{"formula": "monoclinic Bi1 Pb3 Ru2", "sg": "C2/m", "xc": "DFT (PBEsol)", "formation energy per atom [eV atom⁻¹]": 0.3}
{"formula": "triclinic Fe1 Mn5", "sg": "P1", "xc": "DFT (PBEsol)", "DOS near EF (about ±0.4 eV) [states/eV per atom]": 1.301}
{"formula": "monoclinic Ag3 Cu3 Sb2 Sn2", "sg": "Pm", "xc": "HSE06 hybrid DFT", "formation energy per atom [eV atom⁻¹]": 0.1}
{"formula": "hexagonal Al1 Cu3", "sg": "P63/mmc", "case": "(0001)-oriented surface, 8.4 Å thick film", "xc": "DFT (PBEsol)", "remark": "doubtful", "DOS near EF (about ±0.2 eV) [states/eV per atom]": 0.391}
{"formula": "monoclinic Al2 In5 Sb7", "sg": "Cm", "case": "Hg incorporated on the Al sublattice (Hg_Al) (site 1 of 2), substituted fraction x = 1/6", "xc": "MACE-MPA-0 (machine-learned potential)", "energy of substitution [eV]": 0.3}
{"formula": "trigonal H6 Li1 Rb2 Rh1", "sg": "P-3m1", "case": "(11-20)-oriented surface, 5.9 Å thick film", "xc": "r2SCAN meta-GGA", "electron affinity [eV]": 1.0}
{"formula": "tetragonal Ni3 Pt5", "sg": "P4/mmm", "case": "Cu incorporated on the Ni sublattice (Cu_Ni) (site 2 of 2), with 16.7% copper", "xc": "DFT-LDA", "DOS near EF (about ±0.4 eV) [states/eV per atom]": 1.513, "spin polarisation of the electronic states near the Fermi level [%]": -17.08, "net spin magnetization integrated over the cell [Bohr magnetons]": 4.422, "largest atomic spin magnetic moment [Bohr magnetons]": 0.610}
{"formula": "orthorhombic Mg5 Pt1 Rh2", "sg": "Pbam", "xc": "DFT (PBEsol)", "DOS near EF (about ±0.4 eV) [states/eV per atom]": 0.401}
{"formula": "trigonal As1 Bi2 Hf4 Sb1", "sg": "P-3m1", "case": "Si incorporated on the As sublattice (Si_As), substituted fraction x = 1/4", "xc": "r2SCAN meta-GGA", "DOS near EF (about ±0.4 eV) [states/eV per atom]": 0.346}
{"formula": "cubic Cu7 Rh1", "sg": "Fm-3m", "case": "neutral interstitial C (C_i), Rh-rich environment, 32 atoms per supercell", "xc": "DFT (PBEsol)", "formation energy [eV]": 1.6}
{"formula": "tetragonal Ge1 Sc2 Te4", "sg": "I-4m2", "case": "(100)-oriented surface, 11.6 Å thick film", "xc": "r2SCAN meta-GGA", "specific surface energy [J/m^2]": 0.2}
{"formula": "In3GaAl4N8", "sg": "P3m1", "case": "neutral Li interstitial, 48-atom cell, from the pure elements", "xc": "DFT-LDA", "remark": "doubtful: it includes the strain energy of another functional's geometry", "formation energy [eV]": 1.2}